First-principles data

Q: What does r²SCAN+rVV10 give for the etch step (*N)2(*NH)TiF + HF(g) + H2O(g) → (*N)2TiF2···*NH2 + H2O(g) (HF adding across the Ti-N back bond (to *NH), with H2O as the proton's relay; Ti in place of the reacting Si atom) on β-Si3N4(0001) with 6.0 NH2 and 6.0 NH per nm² (1.50 nm² cell)?
A: The product Ti-F bond length (new bond) is 1.89 Å and the product N-H bond length (new bond) is 1.03 Å.